{"compound": "O vacancy decorated with 2 F near the interface of amorphous SiO2 on amorphous InGaZnO4 (model no. 2)", "system": "2.3 Å into the a-InGaZnO4 from interface 1", "method": "r2SCAN", "remark": "one site in one model; includes a wider rearrangement of the stack; not checked against measurements", "−ΔE for the capture of 2 free F atoms, with q = 0 before and after capture [eV]": 10.44}
{"compound": "O vacancy decorated with 2 F atoms near the amorphous HfO2/amorphous In2O3 interface", "system": "6.5 Å into the a-In2O3 from interface 1", "method": "HISS", "remark": "one site in one model; a lower structure may be missing; not checked against measurements", "−ΔE for the capture of 2 free F atoms, EF at the VBM of a-In2O3 [eV]": 5.09, "binding energy of 2 F relative to free atoms (positive = bound), with the Fermi level at midgap of amorphous In2O3 [eV]": 6.65, "E_bind(2 F) referenced to free atoms, positive for binding, at EF = EC of a-In2O3 [eV]": 9.61}
{"compound": "an O vacancy with added 2 F near the interface of monoclinic HfO2(001) on amorphous SiO2", "system": "0.2 Å into the monoclinic HfO2 from interface 1", "method": "r2SCAN", "remark": "one site in one model; a lower electronic state wasn't relaxed; includes a wider rearrangement of the stack; not checked against measurements", "−ΔE for the capture of 2 free F atoms, with q = -2 before and after capture [eV]": 11.80}
{"compound": "O vacancy decorated with 2 F atoms near the amorphous HfO2/amorphous InGa3Zn2O8 interface", "system": "6.3 Å into the a-InGa3Zn2O8 from interface 1", "method": "HISS", "remark": "one site in one model; a nearby site is lower; a lower state of another sort isn't counted; a lower structure may be missing; not checked against measurements", "−ΔE for the capture of 2 free F atoms, EF at the VBM of a-InGa3Zn2O8 [eV]": 3.89, "binding energy of 2 F relative to free atoms (positive = bound), with the Fermi level at midgap of amorphous InGa3Zn2O8 [eV]": 7.71}
{"compound": "an O vacancy with added 2 F near the interface of amorphous Al2O3 on amorphous InGaZnO4", "system": "0.2 Å into the amorphous InGaZnO4 from interface 1", "method": "HSE06", "remark": "one site in one model; not checked against measurements", "−ΔE for the capture of 2 free F atoms, with q = +1 before and after capture [eV]": 7.66, "−ΔE for the capture of 2 free F atoms, with q = 0 before and after capture [eV]": 8.79}
{"compound": "S vacancy with added 2 F near the interface of amorphous SiO2 on monolayer MoS2", "system": "within 1L MoS2, 1.5 Å away from interface no. 1", "method": "HISS", "remark": "one site in one model; includes a wider rearrangement of the stack; a broken-symmetry spin state; the defect moves or rebonds away from this site; not checked against measurements", "−ΔE for the capture of 2 free F atoms, with q = -1 before and after capture [eV]": 7.08}
{"compound": "O vacancy decorated with 2 F atoms near the amorphous HfO2/amorphous InGaZn4O7 interface", "system": "1.8 Å into the a-InGaZn4O7 from interface 1", "method": "r2SCAN", "remark": "one site in one model; a lower structure may be missing; not checked against measurements", "−ΔE for the capture of 2 free F atoms, EF at the VBM of a-InGaZn4O7 [eV]": 5.31, "binding energy of 2 F relative to free atoms (positive = bound), with the Fermi level at midgap of amorphous InGaZn4O7 [eV]": 6.63, "E_bind(2 F) referenced to free atoms, positive for binding, at EF = EC of a-InGaZn4O7 [eV]": 7.95}
{"compound": "an O vacancy with added 2 F near the interface of amorphous Al2O3 on amorphous InGaZn4O7", "system": "0.7 Å into the amorphous Al2O3 from interface 1", "method": "HSE06", "remark": "one site in one model; includes a wider rearrangement of the stack; not checked against measurements", "−ΔE for the capture of 2 free F atoms, with q = 0 before and after capture [eV]": 10.40}